Crystal  Case  Functional  Remark  Result
corundum (Al2O3)  pair made of an yttrium dopant on an aluminum site and hydrogen at an interstitial site, charge 0, spin 1/2, about C1 symmetry, nucleus: Al with 6 O at 1.87 to 1.97 Å and 1 H at 1.91 Å, 1.91 Å from the atom with the most spin  PBEsol on HSE06 geometries  this charge is never the stable one; the sign means little, as η is near 1  ²⁷Al CQ -1.56 MHz
2H-AlN  pair made of a gallium dopant on an aluminum site and the aluminum vacancy, charge 0, spin 3/2, about Cs symmetry, nucleus: Al with 4 N at 1.86 to 1.89 Å, 1.86 Å from the atom with the most spin, mean of 2 alike, the lower in isotropic coupling's size of 2 such  DD-PBE0 on HSE06 geometries  -  ²⁷Al CQ -2.74 MHz; Voronoi spin population of the atom 0.000 electrons